Calculated properties

1. hexagonal CoSb6S2 (P-62m, #189): AM05 density of states at the Fermi level 0.750 states/eV per atom
2. trigonal HgZnSSe (P3m1, #156), at 1.5 gigapascals: GGA-PBEsol volume per atom 23.4 Å³/atom
3. T′-phase lanthanum cuprate, sheared by +0.75% between the [100] and [001] axes: optB88-vdW (remark: doubtful) density of states within about 0.2 eV of the Fermi energy 0.167 states/eV per atom
4. cubic W3Ta (Pm-3n, #223): GGA-PBEsol (remark: doubtful) density of states within about 0.2 eV of the Fermi energy 0.662 states/eV per atom
5. D03 Mn3Ge: LDA (VWN) (remark: doubtful) magnetic moment 0.26 μB/atom; vs experiment: Mn3Ge (D0_22, I4/mmm): saturation moment per atom = 0.23 μB (298 K, composition Mn3.4Ge)
6. orthorhombic Ti2ZrTaO8 (Cmm2, #35): WC magnetic moment 0.08 μB/atom
7. orthorhombic TaVSi2 (Immm, #71): GGA-PBE density of states within about 0.2 eV of the Fermi energy 0.579 states/eV per atom, ⟨vF⟩ 5.515 10⁵ m/s
8. cubic strontium titanium oxide, under uniaxial strain of -1.6% in the [111] direction: rSCAN theoretical VBM–CBM gap 2.23 eV; vs experiment: unstrained SrTiO3 (Pm-3m): band gap = 3.2 eV (298 K)